Calculated properties

Q: What does a mean-field microkinetic model on optB88-vdW//rev-vdW-DF2 (worse than guessing on published processes) give for thermally activated (plasma-free) ALD of CoSi on CoSi(100) exposing both Co and Si, exposures in the order Co(CH2CHCH2)(CO)3, SiHCl3, H2 (doses: 10 Pa for 2 s then 100 Pa for 10 s then 100 Pa for 10 s, with 5 s purges) (remark: this model missed its lab check; growth from the precursor alone may be false; the model has no sink for the precursor's carbon, so any that stays limits growth; some by-products' volatility is assumed; self-limited growth, off the film's composition, with solid C favoured; not yet steady)?
A: The net Co growth per cycle (100 °C) is 0.56 atoms/nm² and the net Si growth per cycle (100 °C) is 0.0067 atoms/nm².